{"formula": "FrRb4Br5", "sg": "Immm", "xc": "r2SCAN+rVV10", "m*_DOS (electrons) [m₀]": 0.37, "N_c at 300 K [per cm³]": 5.7e+18, "energy distance from the lowest conduction band to the next [eV]": 1.02, "effective mass (holes) [m₀]": 1.3, "density of states effective mass of holes [m₀]": 5.1, "N_v at 300 K [per cm³]": 2.9e+20}
{"formula": "Ca2NiPaO6", "sg": "C2/m", "xc": "r2SCAN+U", "energy offset ΔE to the next same-spin valence band [eV]": 0.34}
{"formula": "CrWO4", "sg": "P21/c", "xc": "r2SCAN+U", "m*_DOS (electrons) [m₀]": 0.54, "N_c at 300 K [per cm³]": 1e+19, "gap to the next-higher conduction band in the same spin channel [eV]": 1.26, "energy offset to the CBM of the other spin channel [eV]": 0.91, "effective mass (holes) [m₀]": 1.6, "density of states effective mass of holes [m₀]": 4.1}
{"formula": "NaAcO2", "sg": "I41/amd", "xc": "r2SCAN shifted to the HSE06 gap + SOC", "n(0)": 1.84, "electronic contribution to the dielectric constant": 3.37, "refractive index at 589 nm": 1.87, "Δn (long-wavelength limit)": 0.039, "double refraction for 589 nm light": 0.046, "constringence": 31}
{"formula": "CaCuAs2", "sg": "Pnma", "xc": "r²SCAN", "PDOS(E_F) of calcium 3d orbitals per eV per atom of Ca": 0.27, "PDOS(E_F) of copper 3d orbitals per eV per atom of Cu": 0.35, "PDOS(E_F) of arsenic 4s orbitals per eV per atom of As": 0.016, "PDOS(E_F) of arsenic 4p orbitals per eV per atom of As": 0.63}
{"formula": "LaAg4Al8", "sg": "I4/mmm", "xc": "r²SCAN", "spectral width of the indefinite-permittivity range [eV]": 0.00, "average interband contribution to Im(ε) in the 800–2500 nm range": 53}
{"formula": "ordered In0.125Ga0.875Sb", "sg": "F-43m", "xc": "r2SCAN+rVV10", "number of electrons in occupied 5s states per In atom": 1.1, "centroid of the occupied In 5s PDOS (E_VBM = 0) [eV]": -6.15, "number of electrons in occupied 5p states per In atom": 1.9, "number of electrons in occupied 4s states per Ga atom": 1.2, "centroid of the occupied Ga 4s PDOS (E_VBM = 0) [eV]": -7.02, "number of electrons in occupied 4p states per Ga atom": 2.0}
{"formula": "Ba2BiMnTe5", "sg": "Cmc21", "xc": "r2SCAN+rVV10", "absolute value of the spin moment μ_S at the Mn site (SOC included) [μ_B]": 4.11, "total m_s (with SOC) [μB per formula unit]": 4.05}
{"formula": "ordered In0.2Ga0.8Sb", "sg": "R3m", "xc": "r2SCAN+rVV10", "bulk elastic modulus [GPa]": 53}
{"formula": "Sr3CaRu2O9", "sg": "P21/c", "xc": "r²SCAN", "number of electrons in occupied 4d states per Ru atom": 5.5, "centroid of the occupied Ru 4d PDOS (E_VBM = 0) [eV]": -4.26, "number of electrons in occupied 2p states per O atom": 5.1, "centroid of the occupied O 2p PDOS (E_VBM = 0) [eV]": -2.70}
{"formula": "Hf6MoAl", "sg": "I4/mmm", "xc": "r²SCAN", "free-carrier plasma energy without interband screening [eV]": 2.88, "minimum principal-axis bare plasma energy ħω_p,min [eV]": 2.47, "lowest plasmon energy [eV]": 17.28, "plasmonic quality factor −ε_1/ε_2 at 633 nm": 0.02, "solar energy absorption of an opaque layer [%]": 41, "visible light transmittance of a 10 nm film [%]": 21}
{"formula": "NaLiOsCl6", "sg": "P-31c", "xc": "r²SCAN", "formation enthalpy [eV atom⁻¹]": -1.3}